Calculated properties

When VZn3 in P63/mmc is calculated with DFT-PBEsol, the Poisson's ratio (Hill) is 0.297, the speed of sound (longitudinal, polycrystalline) is 5.195 km/s, the shear sound speed (polycrystalline) is 2.790 km/s and the Debye temperature from elastic constants is 390.5 K.
When pyrite-type SnN2 is calculated with DFT-PBEsol, the Poisson's ratio (Hill) is 0.202, the speed of sound (longitudinal, polycrystalline) is 7.252 km/s, the shear sound speed (polycrystalline) is 4.430 km/s and the Debye temperature from elastic constants is 654.8 K.
When TaW2Ti in C2/m is calculated with DFT-PBEsol, the Poisson's ratio (Hill) is 0.358, the speed of sound (longitudinal, polycrystalline) is 4.661 km/s, the shear sound speed (polycrystalline) is 2.191 km/s and the Debye temperature from elastic constants is 290.8 K.
We ran EAM (force field) on PtPdCo4 in F-43m and found that its Poisson's ratio (Hill) is 0.340, its speed of sound (longitudinal, polycrystalline) is 5.057 km/s, its shear sound speed (polycrystalline) is 2.490 km/s and its Debye temperature from elastic constants is 360.1 K.
When ScNbCo4 in F-43m is calculated with DFT-PBEsol, the Poisson's ratio (Hill) is 0.290, the speed of sound (longitudinal, polycrystalline) is 6.590 km/s, the shear sound speed (polycrystalline) is 3.582 km/s and the Debye temperature from elastic constants is 513.2 K.
When half-Heusler ScPtBi is calculated with DFT-r2SCAN, the Poisson's ratio (Hill) is 0.310, the speed of sound (longitudinal, polycrystalline) is 3.982 km/s, the shear sound speed (polycrystalline) is 2.089 km/s and the Debye temperature from elastic constants is 245.2 K.
When Zr6PdIn in Pm-3 is calculated with HSE12, the Poisson's ratio (Hill) is 0.320, the speed of sound (longitudinal, polycrystalline) is 4.804 km/s, the shear sound speed (polycrystalline) is 2.471 km/s and the Debye temperature from elastic constants is 296.6 K.
We ran DFT-PBEsol on Y2Fe4SiGe3 in Amm2 and found that its Poisson's ratio (Hill) is 0.313, its speed of sound (longitudinal, polycrystalline) is 5.677 km/s, its shear sound speed (polycrystalline) is 2.963 km/s and its Debye temperature from elastic constants is 398.3 K.